Computed values

When Ba2WInO6 (space group #225) is calculated with LDA, the formation energy is -2.69 eV/atom.
When YRu2NiGa4 (space group #166) is calculated with LDA (remark: doubtful: it includes the strain energy of another functional's geometry), the formation energy is -0.42 eV/atom.
We ran PBEsol on MgCu7S5Se3 (space group #156) and found that its formation energy is -0.27 eV/atom.
We ran revTPSS on Na2SeO4 (space group #63) (remark: doubtful: it includes the strain energy of another functional's geometry) and found that its formation energy is -1.33 eV/atom. In the lab, Na2SeO4 (Fddd) shows a formation enthalpy of -1076.5 kJ/mol, or -1.5939 eV/atom (298.15 K).
We ran rVV10 on Al5Sb4As (space group R-3m) (remark: doubtful: it includes the strain energy of another functional's geometry) and found that its formation energy is 0.05 eV/atom.
When K2NiF4-type Sr2RuO4 is calculated with LDA, the formation energy is -2.71 eV/atom.
When FeMnCo2Pt8 (space group #162) is calculated with MACE-MPA-0 (machine-learned potential), the formation energy is -0.14 eV/atom.
We ran r2SCAN on Cu4InSn2Sb (space group #25) and found that its formation energy is 0.09 eV/atom.